First-principles data

We ran r²SCAN+D4 on rocksalt PbTe in Fm-3m and found that its incompressibility is 40 GPa. Experimentally, it has a bulk modulus of 39 GPa (cubic, 298 K).